First-principles data

## Fe3Ni4 (I4/mmm)
r2SCAN results
energy of the cheapest swap of two unlike atoms: 0.16 eV

## CuAlPI (R3m)
HSE06+D3 results
magnetic moment: 0.00 μB/atom

## pyroxmangite (manganese metasilicate)
r²SCAN+U results
density: 3.75 g/cm³
energy above competing phases: -5 meV/atom
experiment: MnSiO3 (rhodonite, P-1): density = 3.6 g/cm³

## orthorhombic sodium tantalate (Pnma)
derived from the study of a defect (r²SCAN, against HSE06's band edges), and from the study of self-trapping (r²SCAN, with the carrier's self-interaction removed) results
cost of replacing a hole by a proton: -1.49 eV

## ordered Mg0.8Cd0.2Te (Cm)
HSE06+D3 results
formation energy: -0.87 eV/atom

## Cs2AgAlF6 (Fm-3m)
r²SCAN+rVV10, without spin-orbit coupling, averaged at 300 K, over all directions results
mean hole mass: 11.09 mₑ

## Ti4Si2N3 (P63/mmc)
r2SCAN results
magnetic moment: 0.00 μB/atom

## (13-1)-oriented ordered TiGe0.5Si1.5 surface (C2)
r2SCAN results
adsorption energy of whole N2 in r2SCAN: -0.70 eV

## YHf4N6 (Cmcm)
r2SCAN results
volume: 12.4 Å³/atom

## (11-20)-oriented TiTaN2 surface (P-6m2)
r2SCAN results
surface energy: 2.87 J/m2

## HfTiWC3 (Imm2)
r2SCAN results
density: 11.34 g/cm³
energy above competing phases: 98 meV/atom
cohesive energy: 7.65 eV/atom
states at Fermi level: 0.29 per eV per atom

## Sr8CuSn7O24 (P-1)
r²SCANh results
largest atomic moment: 0.58 μB
magnetisation: 0.00 T
lead of parallel spins over the best other order: -5 meV per magnetic atom

## Nd3Ac5O12 (P3m1)
r2SCAN results
bulk modulus: 113 GPa

## (110)-oriented CuInSeS surface (I212121)
r2SCAN results
surface energy: 0.46 J/m2

## NaRh3GeO8 (R-3m)
r2SCAN results
formation energy: -1.21 eV/atom

## YCoSi3 (I4mm)
r2SCAN results
shear modulus: 78 GPa
Young's modulus: 195 GPa

## Ca2Ni2O5 (Pbam)
r2SCAN results
volume: 11.0 Å³/atom

## La2SiO3S2 (I4/m)
r2SCAN results
magnetic moment: 0.00 μB/atom

## Cu2MgSiSe3S (Pmn21), carriers: holes
HSE06 with spin-orbit coupling where it matters, averaged at 300 K, over all directions results
mean hole mass in HSE06: 0.88 mₑ

## AgHg (Pmma)
r2SCAN results
shear modulus: 13 GPa
Young's modulus: 38 GPa

## Ba2ZrTiS6 (Pc)
r²SCAN+rVV10 results
formation energy: -2.05 eV/atom

## Ca3ZnMnO6 (R-3c)
r2SCAN results
formation energy: -2.68 eV/atom

## AcNiC2 (Pmc21)
r2SCAN results
density: 8.56 g/cm³
energy above competing phases: 4 meV/atom
cohesive energy: 6.09 eV/atom
states at Fermi level: 0.48 per eV per atom

## Nd2O3 (neodymium(III) oxide) (P-3m1)
HSE06 results
remark: 4f levels left out
calculated least direct gap: 5.67 eV
experiment: Nd2O3 (C-form, Ia-3): optical gap = 4.0 eV (film, 298 K, UV absorption edge)